First-principles data

Q: What does r2SCAN give for La at the coincidence interface of Cu(111) with Ru(0001) (most stable site, one solute atom per 0.72 nm², matched at 13:12 surface cells, rotated by 16.1°, Ru strained by -2.7% and -2.7%) (remark: an idealized interface, with no sites tried inside the Ru)?
A: The minimum La-Ru distance from the solute is 2.44 Å, the minimum La-Cu distance from the solute is 2.73 Å, the atoms-in-molecules (AIM) charge of the La solute atom is 1.12 e and the Voronoi atomic volume of segregated La is 15.3 Å³.